Calculated properties

[LDA] (112̄0)-oriented AlBSb₂ surface (space group R3m), 6.1 Å thin film: workfunction = 4.19 eV
[r²SCAN] (100)-oriented α-OTi surface, 7.9 Å thin film: workfunction = 3.27 eV [measured: OTi (phase not stated): work function 4.7 eV (photoemission spectroscopy)]